First-principles data

Within LDA, Ba3TiO5 [I4/mcm] is found to have a calculated band gap of 2.61 eV. Ti4HfCN4 [R3m, #160] was studied in LDA, where its density of states within about 0.2 eV of the Fermi level equals 0.357 states/eV per atom.